Relaxed structures from a DFT study of C on Si's site near the interface of SiO2 on 4H-SiC(1-100)

They can include metastable forms and reference structures, such as a clean host or a free molecule. Learned potentials proposed many of the starting structures, and made any amorphous part.

A periodic cell (C81H4O69Si111, charge -1, net moment 1 μB), relaxed in r2SCAN:
265
Lattice="12.3112 0 0 0 10.0772 0 -0.1149 0.7693 25.09" pbc="T T T"
Si 7.622 5.171 0.189
Si 4.527 5.281 0.185
C 7.759 7.073 0.207
C 1.487 7.187 0.243
C 4.604 7.196 0.158
H 3.029 10.037 0.18
Si 1.474 5.296 0.328
Si 10.744 5.145 0.357
C 10.741 7.038 0.378
Si 6.09 2.697 1.148
Si 3.023 2.787 1.138
C 9.148 4.544 1.131
C 6.073 4.579 1.05
Si 3.053 7.768 1.139
Si 6.162 7.776 1.063
Si 9.179 2.702 1.237
Si 12.287 2.655 1.17
C 12.294 4.539 1.179
C 3.032 4.679 1.189
Si 9.21 7.761 1.205
Si 12.277 7.764 1.195
C 3.038 9.637 1.203
C 12.227 9.642 1.201
C 6.162 9.66 1.167
C 9.186 9.657 1.186
Si 4.586 0.208 2.033
C 1.52 2.092 2.042
C 4.546 2.106 2.015
Si 1.493 0.199 2.052
Si 7.658 0.194 2.101
Si 10.716 0.19 2.108
C 7.626 2.092 2.079
C 10.735 2.084 2.081
Si 6.112 5.224 2.876
Si 9.17 5.218 2.92
C 3.051 7.143 2.922
C 6.145 7.122 2.856
C 12.282 7.106 2.949
Si 12.28 5.206 2.955
Si 3.039 5.257 2.955
C 9.204 7.112 2.952
Si 1.503 2.714 3.833
Si 4.563 2.715 3.811
Si 7.641 2.713 3.847
Si 10.731 2.708 3.846
C 1.506 4.601 3.846
C 4.582 4.606 3.81
C 7.636 4.599 3.807
C 10.721 4.596 3.822
Si 7.659 7.739 3.817
Si 10.743 7.736 3.843
Si 1.509 7.751 3.831
Si 4.599 7.758 3.789
C 1.493 9.639 3.828
C 4.588 9.644 3.811
C 7.66 9.627 3.853
C 10.728 9.624 3.861
Si 3.041 0.189 4.707
Si 6.115 0.191 4.719
Si 9.195 0.187 4.743
Si 12.272 0.189 4.731
C 3.034 2.083 4.708
C 6.099 2.083 4.702
C 9.189 2.082 4.726
C 12.268 2.085 4.718
Si 1.498 5.222 5.623
Si 4.58 5.231 5.593
Si 7.648 5.221 5.595
Si 10.727 5.229 5.607
C 1.506 7.12 5.612
C 4.593 7.126 5.574
C 7.66 7.118 5.595
C 10.739 7.119 5.613
Si 3.025 2.711 6.478
Si 6.112 2.709 6.47
Si 9.19 2.711 6.498
Si 12.264 2.712 6.49
C 3.046 4.598 6.501
C 6.108 4.594 6.479
C 9.194 4.598 6.489
C 12.258 4.598 6.505
Si 3.054 7.744 6.487
Si 6.125 7.748 6.481
Si 9.199 7.747 6.497
Si 12.272 7.745 6.505
C 3.038 9.633 6.487
C 6.12 9.635 6.491
C 9.201 9.634 6.512
C 12.272 9.633 6.505
C 4.571 2.081 7.341
C 1.481 2.079 7.367
C 7.649 2.081 7.366
C 10.734 2.092 7.405
Si 1.498 10.263 7.383
Si 4.577 10.262 7.366
Si 7.659 10.265 7.381
Si 10.739 10.269 7.401
Si 6.103 5.228 8.249
Si 3.051 5.225 8.283
Si 9.201 5.232 8.265
Si 12.247 5.229 8.285
C 3.056 7.119 8.273
C 6.135 7.119 8.254
C 9.202 7.124 8.276
C 12.265 7.12 8.291
Si 1.47 2.693 9.131
Si 4.575 2.705 9.096
Si 7.649 2.711 9.13
C 1.484 4.584 9.15
C 7.645 4.599 9.108
Si 1.507 7.747 9.149
C 4.585 9.618 9.139
Si 10.734 2.718 9.194
C 4.587 4.591 9.195
C 10.713 4.608 9.22
Si 4.612 7.735 9.15
Si 7.666 7.753 9.158
Si 10.723 7.753 9.186
C 1.495 9.63 9.169
C 7.669 9.636 9.158
C 10.746 9.641 9.182
C 3.029 2.045 9.929
C 6.095 2.071 9.965
C 9.18 2.085 10.033
Si 3.05 10.21 10.04
Si 6.118 10.267 10.009
C -0.032 2.097 10.114
Si -0.033 10.273 10.088
Si 9.205 10.279 10.054
Si 1.457 5.24 10.899
Si 7.635 5.241 10.852
C 1.503 7.123 10.919
C 4.661 7.111 10.942
C 7.671 7.14 10.949
Si 4.636 5.222 11.01
Si 10.701 5.26 11.025
C 10.706 7.153 11.005
Si 3.006 2.71 11.616
Si 6.046 2.683 11.709
Si 9.193 2.692 11.802
C 2.989 4.636 11.806
C 9.105 4.57 11.795
Si 3.093 7.612 11.802
Si -0.03 7.769 11.806
Si 6.164 7.809 11.846
C 3.068 9.522 11.844
C 6.122 9.683 11.784
C 9.213 9.698 11.847
Si -0.032 2.751 11.925
C 6.199 4.552 11.861
C 12.252 4.644 11.905
Si 9.171 7.822 11.879
C -0.03 9.628 11.886
C 4.489 2.112 12.586
C 7.585 2.12 12.633
C 1.591 2.045 12.657
C 10.719 2.09 12.725
Si 1.555 10.217 12.69
Si 4.575 10.293 12.681
Si 7.638 10.337 12.675
Si 10.754 10.293 12.793
O 8.676 4.948 13.175
O 3.259 6.65 13.181
C 2.938 5.269 13.252
O 0.001 7.103 13.309
Si 7.125 4.445 13.519
Si 0.201 5.5 13.546
O 6.386 7.509 13.481
O 8.981 7.57 13.519
H 10.658 2.483 13.75
O 7.293 2.835 13.891
O 2.103 2.502 13.968
O 1.739 5.179 13.952
Si 3.717 2.911 14.058
O 3.864 4.577 14.061
H 4.632 9.873 14.1
O 1.682 9.731 14.231
O 7.619 9.738 14.2
Si 7.665 8.11 14.339
O 10.832 9.823 14.371
O 6.538 5.093 14.844
O 11.598 5.095 14.814
O 4.286 2.338 15.429
O 2.827 7.772 15.704
Si 1.766 9.009 15.661
O 7.676 7.834 15.936
Si 11.212 9.431 15.897
O 0.248 8.519 15.992
Si 11.43 4.728 16.373
Si 6.146 5.206 16.397
O 11.086 3.147 16.467
O 5.137 6.469 16.506
O 9.975 8.728 16.635
O 2.293 10.124 16.732
O 11.574 0.656 16.771
Si 4.01 7.568 16.809
Si 4.242 2.941 16.918
O 2.993 3.947 17.101
O 5.53 3.875 17.088
O 10.208 5.514 17.066
O 4.645 9.072 17.066
O 0.507 4.986 17.196
O 7.54 5.287 17.154
Si 8.522 8.376 17.244
Si 11.759 2.065 17.463
O 0.996 2.462 17.72
Si 3.608 10.194 17.687
O 4.195 1.619 17.858
Si 1.586 3.968 17.866
Si 8.868 5.56 17.977
O 7.777 9.652 17.97
O 3.249 7.17 18.193
O 8.704 7.158 18.341
O 11.082 2.15 18.921
O 8.929 4.385 19.115
O 3.22 9.658 19.171
O 1.875 4.344 19.405
Si 3.343 8.073 19.538
Si 8.024 10.23 19.501
O 9.599 9.823 19.625
O 7.9 1.818 19.764
O 4.823 7.816 20.127
Si 8.578 3.28 20.291
O 11.699 8.184 20.343
Si 11.302 2.182 20.526
O 2.089 7.673 20.451
O 7.018 9.348 20.479
Si 10.679 9.4 20.75
Si 1.232 4.361 20.886
O 0.214 3.11 21.012
O 0.422 5.766 21.042
O 11.549 0.665 21.05
O 9.921 2.817 21.075
Si 0.625 7.377 21.062
Si 6.109 8.095 21.067
O 6.931 6.7 21.228
O 7.797 4.215 21.4
O 9.682 9 21.947
O 2.449 4.152 21.961
Si 7.802 5.673 22.153
O 9.242 6.453 22.33
O 5.477 8.354 22.524
O 0.623 7.912 22.571
Si 9.377 7.91 23.072
O 2.93 8.975 23.121
Si 2.742 4.516 23.512
Si 4.468 8.935 23.625
O 7.315 5.481 23.699
Si 1.401 8.799 23.659
O 0.758 10.311 23.69
O 4.961 10.501 23.742
O 4.091 5.429 23.758
O 7.638 0.905 23.863
O 10.484 0.877 23.894
O 1.452 5.428 23.912
O 7.997 8.254 23.899
H 10.683 5.509 24.032
O 10.655 8.134 24.048
Si 11.973 1.042 24.578
Si 6.165 1.122 24.567
Si 9.061 1.21 24.613
O 2.854 3.263 24.577
O -0.101 2.66 24.774
O 5.952 2.731 24.754
O 9.069 2.832 24.823

A periodic cell (C81H4O69Si111, charge +3, net moment 1 μB), relaxed in r2SCAN:
265
Lattice="12.3112 0 0 0 10.0772 0 -0.1149 0.7693 25.09" pbc="T T T"
Si 7.616 5.134 0.149
C 7.807 7.047 0.138
C 4.622 7.196 0.149
Si 4.525 5.28 0.17
C 1.479 7.187 0.235
H 3.034 10.041 0.169
Si 10.733 5.112 0.329
Si 1.477 5.295 0.306
C 10.723 7.012 0.329
Si 6.089 2.696 1.137
Si 3.023 2.792 1.124
C 9.142 4.542 1.13
C 6.075 4.585 1.051
Si 3.051 7.776 1.133
Si 6.145 7.797 1.086
Si 9.174 2.695 1.228
Si 12.289 2.657 1.153
C 12.292 4.548 1.172
C 3.032 4.687 1.191
Si 9.203 7.808 1.234
Si 12.285 7.789 1.194
C 3.041 9.642 1.194
C 6.171 9.665 1.157
C 9.19 9.669 1.175
C 12.225 9.653 1.188
Si 1.494 0.209 2.04
Si 4.584 0.217 2.024
C 1.522 2.101 2.034
C 4.548 2.112 2.012
Si 7.655 0.207 2.098
Si 10.722 0.205 2.1
C 7.626 2.095 2.076
C 10.737 2.093 2.074
Si 6.103 5.224 2.876
Si 9.167 5.217 2.915
Si 12.27 5.211 2.947
Si 3.036 5.262 2.95
C 6.145 7.127 2.861
C 9.193 7.119 2.945
C 12.268 7.113 2.94
C 3.046 7.151 2.921
Si 1.502 2.72 3.817
Si 4.563 2.722 3.802
Si 7.642 2.717 3.836
Si 10.73 2.716 3.836
C 1.499 4.61 3.846
C 4.578 4.614 3.812
C 7.634 4.607 3.811
C 10.715 4.604 3.82
Si 1.503 7.763 3.826
Si 4.588 7.768 3.792
Si 7.647 7.753 3.831
Si 10.738 7.75 3.847
C 1.49 9.648 3.82
C 4.589 9.654 3.806
C 7.66 9.636 3.852
C 10.725 9.634 3.854
Si 3.037 0.2 4.699
Si 6.113 0.202 4.714
Si 9.193 0.196 4.741
Si 12.269 0.199 4.723
C 3.034 2.095 4.705
C 6.103 2.094 4.702
C 9.191 2.092 4.724
C 12.27 2.095 4.715
Si 1.49 5.239 5.621
Si 4.575 5.24 5.59
Si 7.642 5.236 5.599
Si 10.719 5.236 5.602
C 1.495 7.134 5.61
C 4.585 7.136 5.579
C 7.651 7.128 5.606
C 10.727 7.127 5.614
Si 3.027 2.72 6.474
Si 6.11 2.718 6.469
Si 9.194 2.716 6.497
Si 12.259 2.72 6.486
C 3.038 4.61 6.506
C 6.101 4.606 6.49
C 9.188 4.605 6.495
C 12.251 4.608 6.509
Si 3.042 7.758 6.48
Si 6.112 7.76 6.484
Si 9.191 7.756 6.502
Si 12.262 7.756 6.502
C 3.033 9.646 6.481
C 6.118 9.644 6.489
C 9.198 9.642 6.511
C 12.264 9.642 6.497
C 4.572 2.093 7.339
C 1.479 2.094 7.362
C 7.65 2.09 7.364
C 10.735 2.097 7.406
Si 1.487 10.277 7.368
Si 4.575 10.275 7.355
Si 7.657 10.274 7.38
Si 10.735 10.275 7.399
Si 3.037 5.238 8.291
Si 6.097 5.235 8.264
Si 9.187 5.238 8.273
Si 12.242 5.24 8.29
C 3.042 7.131 8.275
C 6.12 7.127 8.273
C 9.192 7.129 8.281
C 12.253 7.13 8.291
Si 1.462 2.714 9.125
Si 4.576 2.723 9.087
Si 7.647 2.716 9.127
C 7.637 4.602 9.12
Si 1.492 7.761 9.142
Si 4.587 7.756 9.144
C 1.481 9.645 9.146
C 4.58 9.631 9.128
Si 10.74 2.721 9.189
C 1.476 4.602 9.166
C 4.574 4.61 9.22
C 10.704 4.611 9.233
Si 7.66 7.758 9.168
Si 10.714 7.754 9.191
C 7.666 9.643 9.157
C 10.74 9.643 9.181
C 3.028 2.075 9.909
C 6.092 2.074 9.965
C 9.18 2.089 10.037
Si 3.036 10.257 9.983
Si 6.115 10.267 10.006
C -0.03 2.104 10.121
Si -0.041 10.276 10.083
Si 9.206 10.275 10.056
Si 7.619 5.245 10.86
Si 1.449 5.257 10.915
C 1.499 7.14 10.923
Si 10.701 5.256 11.035
C 4.658 7.107 10.975
C 7.667 7.138 10.953
C 10.701 7.145 11.012
Si 4.625 5.224 11.053
Si 3.01 2.65 11.616
Si 6.043 2.679 11.701
C 3.049 9.629 11.743
Si 9.218 2.674 11.794
C 2.966 4.596 11.843
C 9.072 4.569 11.839
Si -0.038 7.776 11.812
Si 3.051 7.784 11.757
C 6.126 9.68 11.783
C 9.215 9.694 11.845
Si -0.032 2.742 11.936
C 6.183 4.544 11.879
C 12.255 4.64 11.924
Si 6.174 7.8 11.88
Si 9.17 7.817 11.889
C -0.039 9.629 11.877
C 4.498 2.079 12.583
C 1.589 2.029 12.675
C 7.573 2.117 12.652
C 10.714 2.082 12.738
Si 1.545 10.206 12.685
Si 4.567 10.263 12.654
Si 7.656 10.31 12.693
Si 10.756 10.278 12.816
O 8.668 4.923 13.198
O 3.523 7.125 13.156
C 2.857 4.855 13.288
O 0.022 7.106 13.314
Si 7.088 4.457 13.54
O 6.427 7.474 13.487
O 9.003 7.548 13.517
Si 0.18 5.513 13.55
H 10.648 2.477 13.763
O 7.364 2.827 13.868
O 1.816 5.269 13.91
O 2.108 2.454 13.995
Si 3.75 2.717 14.118
O 3.808 4.419 14.073
H 4.57 9.826 14.063
O 1.74 9.645 14.181
O 7.63 9.714 14.204
Si 7.691 8.084 14.364
O 10.84 9.803 14.372
O 6.417 5.013 14.845
O 11.659 5.068 14.828
O 4.37 2.236 15.478
Si 1.793 8.955 15.648
O 2.832 7.697 15.71
O 7.684 7.793 15.939
Si 11.224 9.395 15.911
O 0.265 8.488 15.951
O 11.133 3.107 16.444
Si 11.476 4.686 16.404
Si 6.155 5.148 16.442
O 5.141 6.401 16.557
O 9.983 8.675 16.619
O 2.329 10.095 16.681
O 11.587 0.614 16.779
Si 4.005 7.5 16.842
Si 4.289 2.865 16.982
O 7.615 5.227 17.049
O 5.573 3.807 17.14
O 3.029 3.864 17.089
O 10.261 5.479 17.084
O 4.641 9.002 17.089
O 0.571 4.941 17.178
Si 8.534 8.333 17.256
Si 11.78 2.026 17.467
O 1.02 2.411 17.728
Si 3.605 10.131 17.699
O 4.218 1.543 17.901
Si 1.625 3.91 17.873
Si 8.893 5.51 17.961
O 7.777 9.609 17.955
O 3.227 7.105 18.215
O 8.699 7.101 18.332
O 11.085 2.136 18.911
O 8.913 4.342 19.099
O 3.162 9.597 19.162
O 1.897 4.309 19.406
Si 8.025 10.197 19.482
Si 3.317 8.023 19.553
O 9.601 9.784 19.598
O 7.9 1.776 19.747
O 4.803 7.796 20.144
Si 8.578 3.232 20.271
O 11.695 8.142 20.337
Si 11.306 2.158 20.517
O 2.089 7.628 20.499
O 7.028 9.311 20.468
Si 10.692 9.377 20.711
Si 1.235 4.325 20.878
O 0.22 3.077 21.014
Si 6.107 8.073 21.046
O 11.553 10.713 21.035
O 9.919 2.782 21.067
O 0.415 5.725 21.056
Si 0.611 7.334 21.068
O 6.928 6.675 21.223
O 7.79 4.167 21.385
O 9.693 8.985 21.929
O 2.455 4.126 21.957
Si 7.785 5.621 22.114
O 9.231 6.409 22.328
O 5.519 8.346 22.532
O 0.577 7.891 22.587
Si 9.365 7.875 22.998
O 2.934 8.941 23.111
Si 2.748 4.501 23.491
Si 1.4 8.792 23.626
Si 4.478 8.931 23.592
O 7.31 5.449 23.679
O 0.768 10.306 23.686
O 4.949 10.499 23.74
O 4.096 5.42 23.76
O 7.638 0.894 23.855
O 10.488 0.874 23.885
O 1.461 5.42 23.906
O 8.021 8.255 23.916
H 10.678 5.476 24.006
O 10.579 8.152 24.074
Si 6.16 1.127 24.54
Si 11.981 1.051 24.548
Si 9.063 1.219 24.581
O 2.86 3.261 24.578
O 5.956 2.733 24.75
O -0.1 2.668 24.765
O 9.067 2.836 24.814

A periodic cell (C81H4O69Si111, charge +4), relaxed in r2SCAN:
265
Lattice="12.3112 0 0 0 10.0772 0 -0.1149 0.7693 25.09" pbc="T T T"
Si 7.625 5.103 0.125
C 7.88 7.014 0.085
C 4.64 7.189 0.144
Si 4.53 5.271 0.158
C 1.476 7.181 0.227
H 3.038 10.038 0.167
Si 10.734 5.079 0.308
Si 1.483 5.288 0.295
C 10.708 6.982 0.289
C 6.085 4.583 1.042
Si 6.095 2.69 1.133
Si 12.295 2.651 1.148
Si 3.027 2.788 1.111
C 9.148 4.529 1.124
Si 3.051 7.775 1.137
Si 6.119 7.81 1.12
Si 9.178 2.682 1.228
C 12.297 4.545 1.163
C 3.038 4.684 1.184
Si 12.295 7.795 1.2
C 3.046 9.638 1.191
C 6.18 9.663 1.157
C 9.196 9.674 1.175
C 12.227 9.65 1.184
Si 9.203 7.833 1.252
Si 1.5 0.206 2.042
Si 4.584 0.217 2.028
C 1.528 2.097 2.028
C 4.553 2.11 2.006
Si 7.658 0.208 2.105
Si 10.731 0.206 2.105
C 7.63 2.091 2.076
C 10.744 2.09 2.073
Si 6.109 5.217 2.87
Si 9.172 5.21 2.908
Si 12.272 5.205 2.94
Si 3.041 5.256 2.943
C 3.05 7.146 2.917
C 6.151 7.122 2.865
C 9.198 7.113 2.935
C 12.267 7.108 2.933
Si 1.507 2.715 3.814
Si 4.567 2.718 3.8
Si 7.646 2.714 3.837
Si 10.736 2.712 3.837
C 1.502 4.605 3.837
C 4.583 4.609 3.804
C 7.639 4.604 3.803
C 10.718 4.601 3.813
Si 1.508 7.759 3.828
Si 4.586 7.766 3.8
Si 7.651 7.753 3.837
C 1.495 9.643 3.82
C 4.593 9.65 3.807
Si 10.745 7.749 3.852
C 7.666 9.633 3.854
C 10.73 9.631 3.856
Si 3.041 0.196 4.706
Si 6.116 0.2 4.722
Si 9.199 0.194 4.746
Si 12.277 0.195 4.731
C 3.038 2.089 4.702
C 6.106 2.091 4.701
C 9.195 2.088 4.722
C 12.276 2.09 4.712
Si 1.495 5.233 5.614
Si 4.58 5.234 5.586
Si 7.647 5.233 5.592
Si 10.723 5.232 5.596
C 1.499 7.127 5.607
C 4.59 7.131 5.578
C 7.659 7.125 5.599
C 10.732 7.122 5.611
Si 3.031 2.713 6.473
Si 6.112 2.714 6.47
Si 9.198 2.713 6.495
Si 12.268 2.711 6.484
C 3.041 4.603 6.495
C 6.108 4.601 6.479
C 9.192 4.601 6.487
C 12.254 4.6 6.499
Si 12.269 7.749 6.505
Si 3.047 7.75 6.488
Si 6.119 7.756 6.485
Si 9.196 7.753 6.5
C 3.039 9.637 6.487
C 6.121 9.642 6.493
C 9.203 9.639 6.513
C 12.273 9.635 6.505
C 4.574 2.087 7.341
C 1.486 2.082 7.362
C 7.656 2.09 7.363
C 10.74 2.09 7.402
Si 1.5 10.267 7.387
Si 4.576 10.269 7.372
Si 7.661 10.274 7.383
Si 10.742 10.267 7.404
Si 6.101 5.236 8.249
Si 3.04 5.232 8.281
Si 9.19 5.239 8.262
Si 12.252 5.233 8.277
C 3.051 7.124 8.275
C 6.13 7.127 8.256
C 9.196 7.127 8.275
C 12.26 7.12 8.29
Si 1.474 2.695 9.127
Si 4.568 2.715 9.091
Si 7.649 2.72 9.123
C 1.476 4.582 9.15
C 7.643 4.604 9.117
C 4.586 9.626 9.145
Si 10.755 2.714 9.177
C 4.582 4.602 9.195
C 10.703 4.6 9.222
Si 1.502 7.748 9.156
Si 4.606 7.744 9.16
Si 10.718 7.746 9.189
Si 7.661 7.76 9.16
C 1.496 9.632 9.17
C 7.669 9.647 9.161
C 10.748 9.634 9.186
C 3.03 2.049 9.942
C 6.099 2.081 9.964
C 9.186 2.083 10.035
Si 6.118 10.277 10.018
C -0.028 2.089 10.121
Si 3.048 10.214 10.053
Si -0.03 10.261 10.1
Si 9.216 10.265 10.06
Si 7.612 5.262 10.849
Si 1.449 5.243 10.9
C 1.494 7.121 10.921
C 4.655 7.131 10.95
C 7.663 7.149 10.947
Si 4.61 5.247 11.011
Si 10.723 5.25 11.013
C 10.693 7.133 11.004
Si 2.998 2.723 11.628
Si 6.014 2.71 11.688
Si 9.263 2.671 11.772
C 2.978 4.64 11.806
Si 3.078 7.619 11.821
Si -0.033 7.754 11.823
C 3.07 9.533 11.849
C 6.127 9.713 11.8
Si -0.022 2.745 11.924
C 6.183 4.566 11.87
C 9.043 4.553 11.856
C 12.24 4.625 11.914
Si 6.162 7.816 11.864
Si 9.165 7.809 11.89
C -0.03 9.615 11.889
C 9.223 9.69 11.851
C 4.487 2.128 12.597
C 1.607 2.028 12.702
C 7.542 2.128 12.687
Si 1.549 10.188 12.736
Si 4.57 10.305 12.71
Si 7.675 10.304 12.713
C 10.716 2.059 12.751
Si 10.772 10.255 12.835
O 8.678 4.893 13.196
O 3.241 6.654 13.184
C 2.922 5.274 13.26
O -0.013 7.088 13.313
Si 7.065 4.5 13.535
O 6.389 7.485 13.479
O 8.967 7.522 13.509
Si 0.183 5.49 13.579
H 10.657 2.473 13.769
O 7.404 2.85 13.847
O 1.728 5.162 13.944
O 2.107 2.485 13.985
Si 3.719 2.933 14.1
O 3.856 4.59 14.053
H 4.633 9.884 14.124
O 1.693 9.67 14.243
O 7.636 9.702 14.215
Si 7.666 8.069 14.37
O 10.833 9.782 14.383
O 11.56 5.061 14.801
O 6.461 5.033 14.87
O 4.352 2.359 15.43
O 2.829 7.722 15.728
Si 1.768 8.956 15.699
O 7.666 7.779 15.943
Si 11.21 9.386 15.933
O 0.243 8.472 15.992
O 11.09 3.11 16.442
Si 11.434 4.692 16.381
Si 6.142 5.174 16.464
O 5.144 6.437 16.551
O 9.958 8.674 16.623
O 2.291 10.091 16.738
O 11.564 0.619 16.782
Si 4.004 7.529 16.852
Si 4.261 2.913 16.957
O 3.003 3.91 17.082
O 0.532 4.956 17.146
O 7.593 5.24 17.091
O 10.234 5.491 17.085
O 4.637 9.033 17.09
O 5.549 3.843 17.158
Si 8.515 8.327 17.261
Si 11.76 2.038 17.458
O 0.999 2.432 17.703
Si 3.601 10.158 17.708
Si 1.591 3.938 17.846
O 4.199 1.578 17.857
Si 8.884 5.519 17.978
O 7.758 9.607 17.954
O 3.238 7.134 18.231
O 8.687 7.111 18.353
O 11.078 2.146 18.911
O 8.921 4.348 19.113
O 3.202 9.631 19.19
O 1.858 4.33 19.385
Si 8.023 10.199 19.471
Si 3.331 8.052 19.565
O 9.603 9.791 19.581
O 7.896 1.774 19.736
O 4.806 7.801 20.174
Si 8.577 3.22 20.26
O 11.708 8.151 20.312
Si 11.303 2.167 20.513
O 2.099 7.658 20.513
O 7.045 9.312 20.478
Si 10.708 9.387 20.676
Si 1.225 4.336 20.863
O 0.208 3.091 21.023
Si 6.122 8.077 21.048
O 11.559 10.72 21.028
O 9.909 2.771 21.073
O 0.418 5.741 21.063
Si 0.618 7.347 21.055
O 6.944 6.677 21.223
O 7.771 4.143 21.377
O 2.454 4.131 21.938
O 9.72 8.971 21.906
Si 7.781 5.595 22.09
O 9.243 6.371 22.308
O 0.559 7.905 22.583
O 5.561 8.347 22.552
Si 9.39 7.841 22.937
O 2.947 8.922 23.112
Si 2.751 4.499 23.47
Si 1.407 8.792 23.611
Si 4.492 8.929 23.583
O 4.099 5.419 23.75
O 7.316 5.428 23.661
O 0.785 10.309 23.689
O 4.947 10.5 23.744
O 7.643 0.875 23.856
O 10.495 0.86 23.884
O 1.466 5.42 23.896
O 8.068 8.241 23.913
H 10.68 5.443 23.986
O 10.559 8.143 24.073
Si 6.165 1.123 24.532
Si 11.989 1.05 24.539
Si 9.069 1.215 24.57
O 2.864 3.263 24.566
O 5.968 2.729 24.747
O -0.1 2.665 24.76
O 9.07 2.829 24.811
